Task: estimate the r²SCAN+U result for the (0001) face of calcium bismuth oxide (CaBi2O4) (#166).
Answer: E_vac − E_VBM 4.70 eV

Q: What does DFT-r2SCAN give for thallium yttrium fluoride (Tl3YF6) (#14)?
A: The magnetization M is 0.00 μB/atom.

Task: estimate the DFT-r2SCAN result for ordered Hf0.5Ti0.5N (#194).
Answer: formation energy per atom -1.90 eV atom⁻¹

Task: estimate the r²SCAN0 result for calcium zinc oxide (Ca15ZnO16) (#216).
Answer: density 3.88 g cm⁻³ and signed distance to the hull of all other phases (positive above) 480 meV per atom

Q: What does r²SCAN+rVV10 give for ZnP2 (P41212)?
A: The area-weighted mean surface energy from the Wulff construction is 0.92 J/m^2, the area fraction of the dominant facet family in the Wulff shape is 45 %, the flatness of the Wulff construction is 1.17, the elongation ratio of the Wulff shape is 1, the sphericity of the equilibrium crystal shape is 0.93 and the 5 nm particle formation energy is -0.164 eV atom⁻¹.

Task: estimate the DFT-r2SCAN result for Tb2Tc3Ga (P63/mmc).
Answer: elastic shear modulus 48 GPa and Young's modulus 130 GPa

Q: What does DD-RSH-CAM give for magnesium mercury telluride (Mg2HgTe3) (#58)?
A: The calculated band gap energy Eg from DD-RSH-CAM is 2.44 eV.

Task: estimate the DFT-r2SCAN result for praseodymium cobalt germanide (PrCoGe) (#129) (remark: 4f moments left out).
Answer: max. atomic moment 1.51 μB, magnetisation μ0M 0.00 T, spin polarization ratio at the Fermi energy (absolute value) 0.00 % and energy of the lowest non-ferromagnetic order relative to the ferromagnetic state -37 meV per magnetic atom

Q: What does DFT-r2SCAN give for magnesium iridium oxide (Mg3IrO6) (#148)?
A: The density is 5.54 g cm⁻³, the signed distance to the hull of all other phases (positive above) is 27 meV per atom and the cohesion energy is 5.00 eV atom⁻¹.

Task: estimate the DFT-r2SCAN result for the H interstitial (H_i) in intermetallic ScMg2 (#164) (remark: in a cell of 18 atoms).
Answer: H binding energy (one added atom) 1.04 eV and ΔV on adding one H atom 3.4 Å3

Task: estimate the DFT-r2SCAN result for a neutral Cd vacancy in Ba2CdAs2 (Ibam).
Answer: change in net spin moment caused by a single vacancy 0.00 μB

Task: estimate the the study of a defect (r²SCAN+rVV10, against HSE06's band edges, with one trapped carrier's self-interaction removed) result for Sb substituting for Te (Sb_Te) in zinc-blende CdTe (#216).
Answer: ΔHf of the defect at EF = E_VBM + Eg/2 in its most favorable growth limit 0.65 eV

Task: estimate the DFT-HSE06 result for Al2SnS4 (P43212).
Answer: calculated minimum direct energy gap 2.79 eV

Task: estimate the r²SCAN+rVV10 result for AgCd3InTeSe4 (#8).
Answer: magnetization M 0.00 μB/atom

Q: What does r²SCAN+rVV10 give for CsHf16Si16Sb8Te8 (#12)?
A: The formation energy per atom is -0.70 eV atom⁻¹.

Task: estimate the DFT-r2SCAN result for the (11-2) surface of NdYGaAlO6 (P-1).
Answer: γ_surf 1.48 J/m^2